DFT results

formula & space group & system & method & remark & result & experimental value \\
\hline
Zn2SSe & R3m & - & r²SCAN+D4 & - & relative permittivity ε$_{r}$ (electronic contribution, averaged over directions) 5.872; orientationally averaged refractive index in the long-wavelength limit 2.423; double refraction (n$_{e}$ − n$_{o}$) 0.009 & - \\
SnPbSeTe & P4/mmm, no. 123 & biaxially strained by +3% in the (001) plane & MACE-MPA-0 (machine-learned potential) & - & cell volume per atom 33.5 Å³/atom & - \\
I6 Li1 Rb2 Sb1 & Fm-3m & - & r2SCAN & - & m$_{e}$* 0.36 m_e & - \\
half-Heusler LiZnAs & F-43m & - & r²SCAN+D3(BJ) & - & calculated band gap 1.34 eV & band gap 1.51 eV \\
CaCdF4 & Cmmm & - & SevenNet-l3i5 (machine-learned potential) & - & cell volume per atom 16.2 Å³/atom & - \\
tin strontium titanium oxide (SnSrTi$_{2}$O$_{6}$) & P4mm, no. 99 & - & SevenNet-l3i5 (machine-learned potential) & - & E$_{f}$ -2.68 eV/atom & - \\
Al$_{4}$TeSe$_{2}$S & P3m1, no. 156 & - & PBE+D3(BJ) & - & cell volume per atom 25.2 Å³/atom & - \\
W2S3Se & - & sheet, +4% biaxial strain in its plane & PET-OMAD-S (machine-learned potential) & - & strain energy 48.13 meV/atom; mean in-plane stress (σ$_{xx}$ + σ$_{yy}$)/2 (negative in compression) 6.066 N/m & - \\
InBSb$_{2}$ & P3m1, no. 156 & biaxially strained by +0.8% in the (11-20) plane & MACE-MPA-0 (machine-learned potential) & - & cell volume per atom 26.4 Å³/atom & - \\
Sn$_{2}$TiS$_{5}$Se & P3m1, no. 156 & uniaxially strained by +0.75% along [0001] & PBE+D3(BJ) & - & strain energy -0.020 meV/atom; uniaxial stress σ (positive in tension) 0.228 GPa & - \\
magnesium cadmium zinc selenide (Mg$_{3}$CdZn$_{2}$Se$_{6}$) & P3m1, no. 156 & - & MACE-MPA-0+D3(BJ) (machine-learned potential) & - & E$_{f}$ -0.93 eV/atom & - \\
yttrium niobium oxide (YNbO$_{4}$) & P2$_{1}$, no. 4 & - & PBE & doubtful: it includes the strain energy of another functional's geometry & E$_{f}$ -3.01 eV/atom & - \\
strontium magnesium iridium oxide (Sr$_{2}$MgIrO$_{6}$) & Fm-3m, no. 225 & biaxially strained by -1% in the (111) plane & PBE & - & D(E) averaged from about 0.2 eV below to about 0.2 eV above E$_{F}$ 0.675 states/eV per atom; strain energy 2.114 meV/atom; mean in-plane stress (negative in compression) -2.543 GPa & - \\
tetragonal ZrO$_{2}$ & - & - & r2SCAN & doubtful: it includes the strain energy of another functional's geometry & total energy relative to the CaF₂-type structure -26.95 meV/atom & - \\
Ni-Cu compound NiCu$_{3}$ & C2/m, no. 12 & +2.25% (001) biaxial strain, out-of-plane dimension fixed & PBE & - & D(E) averaged from about 0.2 eV below to about 0.2 eV above E$_{F}$ 0.542 states/eV per atom & - \\
gallium aluminum arsenide (GaAl$_{2}$As$_{3}$) & P3m1, no. 156 & [1-100] axis strained by +1.6%, remaining dimensions unchanged & MS2 & - & m$_{e}$* 0.10 m_e & - \\